{"formula": "Mg5S4Te", "sg": "I-4m2", "case": "+2.25% biaxial strain in the (001) plane", "xc": "HSE", "computed smallest direct gap [eV]": 2.976, "energy relative to the unstrained cell [meV/atom]": 3.325, "mean in-plane stress, positive in tension [GPa]": 0.944}
{"formula": "1T-zirconium ditelluride", "sg": "#164", "case": "[1-100] axis strained by +4.5%, remaining dimensions unchanged", "xc": "HSE06+D3(BJ)", "remark": "without LO-TO splitting", "highest zone-center phonon [cm⁻¹]": 231}
{"formula": "CaCu2GaSi", "sg": "#107", "case": "at the lattice parameters of CaRh2GaSi", "xc": "r²SCAN", "resistivity from phonons at 300 K (in the basal plane) [μΩ cm]": 17.60, "resistivity from phonons at 300 K (along c) [μΩ cm]": 11.51, "electron-phonon coupling constant λ": 0.476, "electrons' mean free path at 300 K [nm]": 7.662}
{"formula": "Nb2Cr3Mo", "sg": "#166", "case": "-1% (0001) biaxial strain", "xc": "r2SCAN+SOC", "density of states within about 0.2 eV of the Fermi level [states/eV per atom]": 1.014, "energy relative to the unstrained cell [meV/atom]": 2.600, "mean in-plane stress, positive in tension [GPa]": -3.072}
{"formula": "Cs2TlTaSe4", "sg": "#121", "xc": "LDA", "electron effective mass [electron masses]": 0.87}
{"formula": "Co2SnPb3", "sg": "#42", "xc": "r²SCAN", "formation energy [eV per atom]": 0.34}
{"formula": "Pd2Cu2InSn", "sg": "#107", "xc": "PET-OMAD-S (machine-learned potential)", "elastic constant C44 [GPa]": 37.68, "Poisson's ratio (Hill average)": 0.381, "longitudinal speed of sound in a polycrystal [km/s]": 4.091, "transverse speed of sound in a polycrystal [km/s]": 1.795, "elastic Debye temperature [K]": 238.2}
{"formula": "SrTbZn2Ga2", "sg": "#164", "xc": "GGA-PBEsol", "elastic constant C13 [GPa]": 28.09, "elastic constant C33 [GPa]": 76.34, "elastic constant C44 [GPa]": 29.59, "largest spin moment on one atom [μB]": 5.893, "Poisson's ratio (Hill average)": 0.207, "longitudinal speed of sound in a polycrystal [km/s]": 4.064}
{"formula": "Cs2AgAs", "sg": "Cmcm", "case": "+1.5% biaxial strain in the (001) plane", "xc": "r2SCAN+D4", "static dielectric constant": 11.5}
{"formula": "Li6TePo2", "sg": "#71", "xc": "PET-MAD-S 1.6 (machine-learned potential)", "volume [Å³ per atom]": 24.4}
{"formula": "Al5Si", "sg": "#65", "xc": "GGA-PBEsol", "remark": "without LO-TO splitting", "highest zone-center phonon [cm⁻¹]": 324}
{"formula": "CaPbC4N4S4", "sg": "#5", "xc": "HSE", "formation energy [eV per atom]": -0.15}
{"formula": "Ni2CuAl", "sg": "#139", "xc": "r²SCAN", "resistivity from phonons at 300 K (in the basal plane) [μΩ cm]": 5.796, "resistivity from phonons at 300 K (along c) [μΩ cm]": 2.678, "electron-phonon coupling constant λ": 0.131, "electrons' mean free path at 300 K [nm]": 25.06}
{"formula": "In2PAs", "sg": "#156", "case": "+2.4% (0001) biaxial strain, out-of-plane dimension fixed", "xc": "SevenNet-0 (machine-learned potential)", "remark": "without LO-TO splitting", "highest zone-center phonon [cm⁻¹]": 292}
{"formula": "TiTa5Pt2", "sg": "#115", "xc": "WC", "density of states within about 0.2 eV of the Fermi level [states/eV per atom]": 0.760}
{"formula": "Hf2MoIn", "sg": "#123", "case": "pressure: 4 GPa", "xc": "HSE", "remark": "without LO-TO splitting", "highest zone-center phonon [cm⁻¹]": 213}
{"formula": "BaPdSnSi2", "sg": "#107", "case": "+4.5% [001]/[110] shear strain", "xc": "MACE-MPA-0 (machine-learned potential)", "lowest optical phonon at the zone centre (negative if imaginary) [cm⁻¹]": 79.79}
{"formula": "Cd4HgS5", "sg": "#119", "xc": "PET-OMat-S (machine-learned potential)", "elastic constant C44 [GPa]": 25.98, "Poisson's ratio (Hill average)": 0.348, "longitudinal speed of sound in a polycrystal [km/s]": 3.863, "transverse speed of sound in a polycrystal [km/s]": 1.866, "elastic Debye temperature [K]": 210.0}
{"formula": "InGaAl3P5", "sg": "#160", "xc": "GFN1-xTB (tight binding)", "lowest optical phonon at the zone centre (negative if imaginary) [cm⁻¹]": 44.66}
{"formula": "CdZnGeSe4", "sg": "#82", "case": "ε_[100] = -2.4%, uniaxial", "xc": "r²SCAN", "static dielectric constant": 10.2}
{"formula": "IrPdCuGa", "sg": "#216", "xc": "HSE", "density of states within about 0.2 eV of the Fermi level [states/eV per atom]": 0.257, "mean Fermi velocity [10⁵ m/s]": 7.514}
{"formula": "Ta2W5", "sg": "#139", "xc": "HSE", "formation energy [eV per atom]": -0.07}
{"formula": "K2Ag2ThS4", "sg": "#12", "case": "ε_[100] = +1.6%, uniaxial", "xc": "r²SCAN", "remark": "without LO-TO splitting", "highest zone-center phonon [cm⁻¹]": 282}
{"formula": "HgCd3S2Te2", "sg": "P3m1", "xc": "r²SCAN", "remark": "doubtful: the gap is so narrow that the bands may be crossed or inverted", "computed smallest direct gap [eV]": 0.119}
{"formula": "CoPdAu2In", "sg": "#156", "xc": "GGA-PBEsol", "remark": "not the ground state", "density of states within about 0.2 eV of the Fermi level [states/eV per atom]": 1.087, "spin polarisation near the Fermi level [%]": -66.98, "shear modulus (Hill average) [GPa]": 18.78, "Young's modulus (Hill average) [GPa]": 53.81, "elastic constant C11 [GPa]": 164.1, "elastic constant C12 [GPa]": 133.7}
{"formula": "Ba3Ca2Bi2O2", "sg": "#115", "xc": "GGA-PBEsol", "electron effective mass [electron masses]": 0.18}
{"formula": "SrAlGaS4", "sg": "I222", "xc": "GGA-PBEsol", "mean electronic relative permittivity": 5.186, "long-wavelength refractive index (mean over directions)": 2.277}
{"formula": "Ti2Pt2PbSi", "sg": "#115", "xc": "HSE", "volume [Å³ per atom]": 18.5}
{"formula": "Ru2GaAl", "sg": "#123", "xc": "GGA-PBEsol", "elastic constant C13 [GPa]": 169.5, "elastic constant C33 [GPa]": 335.8, "elastic constant C44 [GPa]": 134.8, "Drude plasma energy (mean over directions) [eV]": 7.338, "Drude plasma energy (in the basal plane) [eV]": 7.374, "Drude plasma energy (along c) [eV]": 7.266}
{"formula": "Ni4NbWAl6", "sg": "#12", "case": "at the lattice parameters of Ti4NbWAl6", "xc": "MS-PBEl", "computed band gap [eV]": 0.00}
{"formula": "MoZnAl2", "sg": "#119", "xc": "WC", "volume [Å³ per atom]": 14.4}
{"formula": "BaLiSi", "sg": "#194", "xc": "GGA-PBEsol", "volume [Å³ per atom]": 27.4}